First-principles data

[LDA] TiMo3Se2Te6 (P3m1), same cell size and shape as ZrMo3Se2Te6: density of states within about 0.4 eV of the Fermi level = 0.269 states/eV per atom
[rSCAN] ordered Ta0.25Nb0.75N (P2_1/m): density of states within about 0.4 eV of the Fermi level = 0.315 states/eV per atom